Calculated properties

bare (010)-oriented β-Ga2O3 surface, C atom (in C4H10Al; bonded to 2 H, C and Al) of reacted AlEt3 (split into C4H10Al (on Ga and O) and C2H5 (on Ga)), coverage 0.73 per nm² / r²SCAN on r²SCAN+rVV10 geometries (remark: the surface is metastable, as it has a lower form; other products may be lower) / Bader charge of C (ground state) -0.67 e / Bader charge of C (with the core hole, counting its charge) -1.33 e / adsorbate's gain of Bader electrons with the core hole (which overstates the charge transfer) 0.15
ZnO(10-10) (wurtzite), fluorinated, 11.9 F per square nanometre, C atom (bonded to H and 2 C; one of 5 alike) of intact adsorbed aniline, coverage 0.75 per nm² / r²SCAN on r²SCAN+rVV10 geometries (remark: the surface is metastable, as it has a lower form; a bond of the surface opens) / Bader charge of C (ground state) -0.15 e / Bader charge of C (with the core hole, counting its charge) -1.26 e / adsorbate's gain of Bader electrons with the core hole (which overstates the charge transfer) 0.10 / range of the initial-state C 1s shifts over the like atoms (highest less lowest) 0.28 eV
clean GaAs(110) surface, C atom (bonded to O and 2 C, and to As of the surface) of intact adsorbed hexafluoroacetylacetone (enol), coverage 0.74 per nm² / r²SCAN on r²SCAN+rVV10 geometries / Bader charge of C (ground state) 0.37 e / Bader charge of C (with the core hole, counting its charge) -0.54 e / adsorbate's gain of Bader electrons with the core hole (which overstates the charge transfer) 0.56
Ru(0001) slab with H adatoms in threefold fcc sites at full monolayer coverage, C atom (bonded to 2 H, N and C) of intact adsorbed (3-aminopropyl)triethoxysilane, coverage 0.63 per nm² / r²SCAN on r²SCAN+rVV10 geometries (remark: at best metastable, as a reacted form is lower) / Bader charge of C (ground state) 0.34 e / Bader charge of C (with the core hole, counting its charge) -0.76 e / adsorbate's gain of Bader electrons with the core hole (which overstates the charge transfer) 0.32
amorphous HfO2 surface at a coverage of 6.7 OH per nm², C atom (in C6H17HfN2O; bonded to 2 H, N and C; 2.5 Å above the adsorbate-free surface's top heavy atom) of the adsorbed product of the step O-Hf(NEtMe)3* + H2O → O-Hf(NEtMe)2(OH)* + HNEtMe (earlier: Hf(NEtMe)4 binds at O-H and loses NEtMe as HNEtMe), coverage 0.84 per nm² / r²SCAN on r²SCAN+rVV10 geometries (remark: one small patch, and a learned potential made the glass; the product may have lower forms) / Bader charge of C (ground state) 0.35 e / Bader charge of C (with the core hole, counting its charge) -0.73 e / adsorbate's gain of Bader electrons with the core hole (which overstates the charge transfer) 0.12
hydroxylated monoclinic ZrO2 (-111) facet with 4.5 μ-OH groups per nm², C atom (bonded to H, O and 2 C) of intact adsorbed AlMe2(OiPr), coverage 0.75 per nm² / r²SCAN on r²SCAN+rVV10 geometries (remark: a bond of the surface opens) / Bader charge of C (ground state) 0.49 e / Bader charge of C (with the core hole, counting its charge) -0.59 e / adsorbate's gain of Bader electrons with the core hole (which overstates the charge transfer) 0.13
(111) surface of platinum with 25% of its fcc hollows occupied by oxygen in a 2×2 superstructure, C atom (in C10H9Ru; bonded to H, 2 C and Ru; one of 9 alike) of the adsorbed product of the step RuCp2 → C10H9Ru* + H* (RuCp2 dissociates at a C-H bond of a ring), coverage 0.94 per nm² / r²SCAN on r²SCAN+rVV10 geometries (remark: the program warned about the relaxation's electronic state; the product may have lower forms) / Bader charge of C (ground state) -0.06 e / Bader charge of C (with the core hole, counting its charge) -1.24 e / adsorbate's gain of Bader electrons with the core hole (which overstates the charge transfer) 0.70 / range of the initial-state C 1s shifts over the like atoms (highest less lowest) 0.75 eV
Al2O3 (amorphous, 7.2 surface F per nm²), C atom (bonded to 2 F and C; C-F 1.30 Å, C-C 1.34 Å) of intact adsorbed hexafluorobutadiene, coverage 0.90 per nm² / r²SCAN on r²SCAN+rVV10 geometries (remark: one small patch, and a learned potential made the glass; the surface is metastable, as it has a lower form) / Bader charge of C (ground state) 1.19 e / Bader charge of C (with the core hole, counting its charge) 0.31 e / adsorbate's gain of Bader electrons with the core hole (which overstates the charge transfer) 0.07
bare β-Si3N4(0001), C atom (in C4F5; bonded to F and 2 C; one of 2 alike) of reacted octafluorocyclobutane (split into C4F5 (on N and Si) and 3 × F (on Si)), coverage 0.67 per nm² / r²SCAN on r²SCAN+rVV10 geometries (remark: the surface is metastable, as it has a lower form; other products may be lower; less sure, as electrons probably drifted into a level that the hole pulls down) / Bader charge of C (with the core hole, counting its charge) -0.42 e / adsorbate's gain of Bader electrons with the core hole (which overstates the charge transfer) 0.33
(111) surface of TiN with a full NH overlayer where the next nitrogen layer would lie, C atom (bonded to 3 H and C; one of 2 alike) of intact adsorbed AlMe2(OiPr), coverage 1.08 per nm² / r²SCAN on r²SCAN+rVV10 geometries (remark: an idealized termination; the hole is probably overscreened in this small cell) / Bader charge of C (with the core hole, counting its charge) -1.12 e / adsorbate's gain of Bader electrons with the core hole (which overstates the charge transfer) 0.37
Ta5N6 (space group #193), one C atom captured by the Ta monovacancy, the lowest of the inequivalent Ta sites, C next to 1 N, host N/Ta displaced off the lattice sites / r2SCAN (remark: the real crystal is probably full of vacancies, unlike this ideal one) / Bader charge of C -0.73 e / Bader volume of C 8.4 Å³
amorphous SiO2 bearing 2.1 trimethylsiloxy (OSiMe3) groups and 2.1 OH per nm², C atom (in C3H6O2; bonded to 3 H and C) of reacted EtCOOH (turned into C4H9O2 (with CH3 from the slab, on Si)), coverage 0.69 per nm² / r²SCAN on r²SCAN+rVV10 geometries (remark: one small patch, and a learned potential made the glass; the surface is metastable, as it has a lower form; other products may be lower) / Bader charge of C (ground state) -0.03 e / Bader charge of C (with the core hole, counting its charge) -1.10 e / adsorbate's gain of Bader electrons with the core hole (which overstates the charge transfer) 0.11
AlN(0001) with a 3:4 ratio of adsorbed F to top-layer Al, C atom (bonded to O, and to Al of the surface) of intact adsorbed CO, coverage 1.00 per nm² / r²SCAN on r²SCAN+rVV10 geometries (remark: the slab has an unscreened polarization field; a bond of the surface opens; less sure, as electrons probably drifted into a level that the hole pulls down) / Bader charge of C (with the core hole, counting its charge) 0.74 e / adsorbate's gain of Bader electrons with the core hole (which overstates the charge transfer) 0.55
clean (111) facet of bixbyite-structured In2O3, C atom (bonded to 3 H and Si; C-Si 1.85 Å) of intact adsorbed SiMe2(NMe2)2, coverage 0.56 per nm² / r²SCAN on r²SCAN+rVV10 geometries / Bader charge of C (ground state) -0.75 e / Bader charge of C (with the core hole, counting its charge) -1.45 e / adsorbate's gain of Bader electrons with the core hole (which overstates the charge transfer) 0.13
clean c-TaN(100) with a distorted structure, C atom (bonded to 3 H and C; one of 2 alike) of intact adsorbed ZnEt2, coverage 0.65 per nm² / r²SCAN on r²SCAN+rVV10 geometries (remark: the thin slab distorts; the surface is metastable, as it has a lower form) / Bader charge of C (ground state) 0.03 e / Bader charge of C (with the core hole, counting its charge) -1.11 e / adsorbate's gain of Bader electrons with the core hole (which overstates the charge transfer) 0.45 / range of the initial-state C 1s shifts over the like atoms (highest less lowest) 0.06 eV
Si(100)-(2×1) with two F atoms per dimer, one at each end, C atom (in C6H18N3Sn; bonded to 3 H and N; one of 6 alike) of reacted Sn(NMe2)4 (split into C6H18FN3Sn (with F from the slab, with no bond to the surface) and C2H6N (on Si)), coverage 0.85 per nm² / r²SCAN on r²SCAN+rVV10 geometries (remark: other products may be lower) / Bader charge of C (ground state) 0.43 e / Bader charge of C (with the core hole, counting its charge) -0.75 e / adsorbate's gain of Bader electrons with the core hole (which overstates the charge transfer) 0.11 / range of the initial-state C 1s shifts over the like atoms (highest less lowest) 0.23 eV
4H-SiC (space group P63mc), Sc on Si's site next to a vacancy of C, 4H polytype, charge -1, on the C site with 4 Si at 1.88 to 1.90 Å and the Si site with 4 C at 1.88 to 1.89 Å, atom: C with 3 Si at 1.82 to 1.84 Å and 1 Sc at 2.15 Å, 2.1 Å from the defect / r2SCAN (remark: the ground state's spin is unsure; the vacancy's electrons may be shared out unevenly) / Bader charge of C (ground state) -2.62 e / change in the Bader charge of C (from the perfect crystal) 0.11 e
clean (110) surface of tungsten, C atom (bonded to 2 H, C and Zn, and to W of the surface) of intact adsorbed ZnEt2, coverage 0.88 per nm² / r²SCAN on r²SCAN+rVV10 geometries (remark: at best metastable, as a reacted form is lower) / Bader charge of C (ground state) -0.39 e / Bader charge of C (with the core hole, counting its charge) -1.17 e / adsorbate's gain of Bader electrons with the core hole (which overstates the charge transfer) 0.63
bare Cu(111), C atom (in C4H10AlO; bonded to 3 H and C; one of 2 alike) of the adsorbed product of the step AlMe2(OiPr) → AlMe(OiPr)* + Me*, coverage 1.14 per nm² / r²SCAN on r²SCAN+rVV10 geometries (remark: the product may have lower forms) / Bader charge of C (ground state) -0.02 e / Bader charge of C (with the core hole, counting its charge) -1.13 e / adsorbate's gain of Bader electrons with the core hole (which overstates the charge transfer) 0.47 / range of the initial-state C 1s shifts over the like atoms (highest less lowest) 0.07 eV
clean (111) surface of aluminum, C atom (in C8H13Pt; bonded to 3 H and Pt; one of 2 alike) of the adsorbed product of the step Pt(MeCp)Me3 → Pt(MeCp)Me2* + Me*, coverage 0.91 per nm² / r²SCAN on r²SCAN+rVV10 geometries (remark: the product may have lower forms) / Bader charge of C (ground state) -0.08 e / Bader charge of C (with the core hole, counting its charge) -1.08 e / adsorbate's gain of Bader electrons with the core hole (which overstates the charge transfer) 0.45
clean diamond(100) in the symmetric-dimer (2×1) structure, surface C atom (bonded to 3 C, and to C of the adsorbate; 0.1 Å above the adsorbate-free surface's top heavy atom) beside reacted SiMe3Cl (split into C2H6ClSi (on C) and CH3 (on C)), coverage 0.99 per nm² / r²SCAN on r²SCAN+rVV10 geometries (remark: other products may be lower) / Bader charge of C (ground state) 0.03 e / Bader charge of C (with the core hole, counting its charge) -0.92 e
bare Ni(111), C atom (in CO; bonded to O, and to 3 Ni of the surface) of reacted Mo(CO)6 (split into C5MoO5 (on Ni) and CO (on Ni)), coverage 1.20 per nm² / r²SCAN on r²SCAN+rVV10 geometries (remark: other products may be lower) / Bader charge of C (ground state) 0.71 e / Bader charge of C (with the core hole, counting its charge) 0.01 e / adsorbate's gain of Bader electrons with the core hole (which overstates the charge transfer) 1.16
amorphous Ta2O5 surface at a coverage of 4.7 OH per nm², C atom (in C8H19N2Ta; bonded to N and 3 C) of the adsorbed product of the step O-H* + O-Ta(NtBu)(NEt2)2* → (O)2Ta(NtBu)(NEt2)* + HNEt2 (earlier: Ta(NtBu)(NEt2)3 binds at O-H and loses NEt2 as HNEt2), coverage 0.79 per nm² / r²SCAN on r²SCAN+rVV10 geometries (remark: one small patch, and a learned potential made the glass; the surface is metastable, as it has a lower form; the product may have lower forms) / Bader charge of C (ground state) 0.50 e / Bader charge of C (with the core hole, counting its charge) -0.64 e / adsorbate's gain of Bader electrons with the core hole (which overstates the charge transfer) 0.15
Mo(110), with half a layer of O in threefold hollows (2×1), C atom (in C12H10Co2O6; bonded to O, C and 2 Co) of reacted dicobalt hexacarbonyl tert-butylacetylene (rearranged), coverage 0.55 per nm² / r²SCAN on r²SCAN+rVV10 geometries (remark: other products may be lower) / Bader charge of C (ground state) 0.38 e / Bader charge of C (with the core hole, counting its charge) -0.45 e / adsorbate's gain of Bader electrons with the core hole (which overstates the charge transfer) 0.78
clean (0001) surface of cobalt, C atom (bonded to H, 2 C and Ru, and to Co of the surface) of intact adsorbed RuCp2, coverage 1.19 per nm² / r²SCAN on r²SCAN+rVV10 geometries (remark: partly dissociated, with a bond stretched by over 18%; at best metastable, as a reacted form is lower) / Bader charge of C (ground state) -0.23 e / Bader charge of C (with the core hole, counting its charge) -1.09 e / adsorbate's gain of Bader electrons with the core hole (which overstates the charge transfer) 0.90
clean anatase TiO2(101), C atom (bonded to 3 H and Al; one of 2 alike) of intact adsorbed AlMe3, coverage 0.86 per nm² / r²SCAN on r²SCAN+rVV10 geometries / Bader charge of C (ground state) -0.71 e / Bader charge of C (with the core hole, counting its charge) -1.37 e / adsorbate's gain of Bader electrons with the core hole (which overstates the charge transfer) 0.12
clean (100) surface of germanium with p(2×2) ordering of buckled dimers, C atom (bonded to H, 2 C and Mg; C-C 1.37 to 1.45 Å, C-Mg 2.52 Å; one of 2 alike) of intact adsorbed MgCp2, coverage 0.78 per nm² / r²SCAN on r²SCAN+rVV10 geometries (remark: partly dissociated, with a bond stretched by over 18%; less sure, as electrons probably drifted into a level that the hole pulls down) / Bader charge of C (with the core hole, counting its charge) -1.32 e / adsorbate's gain of Bader electrons with the core hole (which overstates the charge transfer) 0.33
clean MgO(100) surface, C atom (bonded to 3 H and C; one of 4 alike) of intact adsorbed Hf(NEtMe)4, coverage 0.71 per nm² / r²SCAN on r²SCAN+rVV10 geometries / Bader charge of C (ground state) -0.10 e / Bader charge of C (with the core hole, counting its charge) -1.10 e / adsorbate's gain of Bader electrons with the core hole (which overstates the charge transfer) 0.12 / range of the initial-state C 1s shifts over the like atoms (highest less lowest) 0.37 eV
clean (110) surface of tantalum, C atom (bonded to 3 H and Si; one of 5 alike) of intact adsorbed SiMe3(NHSiMe3), coverage 0.81 per nm² / r²SCAN on r²SCAN+rVV10 geometries / Bader charge of C (ground state) -0.70 e / range of the initial-state C 1s shifts over the like atoms (highest less lowest) 0.17 eV
bare Ir(111), C atom (bonded to 2 H, N and C; one of 6 alike) of intact adsorbed Ta(NtBu)(NEt2)3, coverage 0.63 per nm² / r²SCAN on r²SCAN+rVV10 geometries / Bader charge of C (ground state) 0.29 e / Bader charge of C (with the core hole, counting its charge) -0.76 e / adsorbate's gain of Bader electrons with the core hole (which overstates the charge transfer) 0.59 / range of the initial-state C 1s shifts over the like atoms (highest less lowest) 0.65 eV
bare Ti(0001), C atom (in C5H7O; bonded to 2 C, and to 3 Ti of the surface) of reacted acetylacetone (enol) (split into C5H7O (on Ti), O (on Ti) and H (on Ti)), coverage 0.84 per nm² / r²SCAN on r²SCAN+rVV10 geometries (remark: other products may be lower) / Bader charge of C (ground state) -0.71 e / Bader charge of C (with the core hole, counting its charge) -1.42 e / adsorbate's gain of Bader electrons with the core hole (which overstates the charge transfer) 0.85
clean NiSi(010) slab (Miller indices referred to the Pnma cell with b shortest), C atom (in C6H18N3Sn; bonded to 3 H and N; one of 6 alike) of reacted Sn(NMe2)4 (split into C6H18N3Sn (on Ni and Si) and C2H6N (on Si)), coverage 0.44 per nm² / r²SCAN on r²SCAN+rVV10 geometries (remark: the thin slab distorts; the surface is metastable, as it has a lower form; other products may be lower) / Bader charge of C (ground state) 0.25 e / Bader charge of C (with the core hole, counting its charge) -0.84 e / adsorbate's gain of Bader electrons with the core hole (which overstates the charge transfer) 0.45 / range of the initial-state C 1s shifts over the like atoms (highest less lowest) 0.56 eV